{"formula": "Nb2Si", "sg": "#140", "xc": "PET-MAD-S 1.6 (machine-learned potential)", "volume [Å³/atom]": 16.4}
{"formula": "Ca4O3F2", "sg": "#12", "xc": "PET-OMAD-S (machine-learned potential)", "volume [Å³/atom]": 15.0}